{"formula": "Hf2S3Se3Ta", "sg": "R3, rhombohedral", "case": "atomically thin sheet, layer number N = 1", "xc": "HSE06+D3(BJ)", "electronic density of states near the Fermi level (within about 0.2 eV) [states/eV per atom]": 0.365}
{"formula": "Au6Bi2Ge", "sg": "P-3m1, trigonal", "xc": "PBEsol", "electronic density of states near the Fermi level (within about 0.2 eV) [states/eV per atom]": 0.330}